Simulation summary

HgCd4Se4Te (Imm2), at the lattice parameters of HgZn4Se4Te | HSE | calculated smallest direct gap 1.321 eV
Sc2InGaN4 (R3m), +2.4% uniaxial strain along [0001], other dimensions held | r²SCAN | calculated smallest direct gap 1.719 eV